When O at the Σ11 (113)[1-10] symmetric tilt grain boundary in fcc Ir (solute concentration per unit boundary area: 1.17 nm⁻²) is calculated with DFT-PBEsol (remark: the same calculation in r2SCAN missed its lab check), the most negative segregation energy among the sites, from the most stable site in bulk Ir (negative = attractive) is -0.71 eV.